DFT results

Task: estimate the GW (G0W0 from PBE) result for PtS (platinous sulfide) [P42/mmc, #131] (at a pressure of 2.5 GPa).
Answer: calculated lowest direct band-gap energy E_dir 1.011 eV
As measured, PtS (tetragonal, B17, P42/mmc) has a band gap of 0.64 eV (polycrystal, thermal gap, p-type).